| Compound | Symmetry | Case | Functional | Remark | Result |
|---|---|---|---|---|---|
| AlBN$_2$ | #156 | at 10 GPa | DFT-PBE | - | volume 8.0 Å³/atom |
| TiNb2Si6 | C222 | - | SCAN | - | density of states within about 0.2 eV of the Fermi level 0.238 states/eV per atom |
| K$_2$CuSb | #63 | +2% biaxial strain in the (001) plane, other dimensions held | DFT (r2SCAN) | - | mean distance to the nearest neighbour 3.051 Å; shortest distance from Sb to its first shell of neighbours 2.510 Å; longest distance from Sb to its first shell of neighbours 2.510 Å |
| Cu2In2S3Se | C2 | +1% uniaxial strain along [010] | DFT-PBE | - | lowest optical phonon at the zone centre (negative if imaginary) 55.23 cm⁻¹ |
| CsCl-type LaHg | #221 | - | DFT (LDA) | without LO-TO splitting | top optical phonon 82 cm-1 |
| CoNi$_4$Si$_{10}$ | #166 | +1.2% biaxial strain in the (0001) plane | PET-OMat-S (machine-learned potential) | - | volume 13.3 Å³/atom |
| HfSnP2I2 | Pm | - | PBE+D3(BJ) | - | lattice constant a 6.090 Å; lattice constant b 3.874 Å; lattice constant c 7.025 Å; density 6.143 g/cm³; mean distance to the nearest neighbour 2.682 Å; β of the conventional cell 91.35 ° |
| CoPtNi2Al4 | I4/mmm | -1.5% biaxial strain in the (001) plane, other dimensions held | DFT-PBEsol | - | calculated band gap 0.00 eV |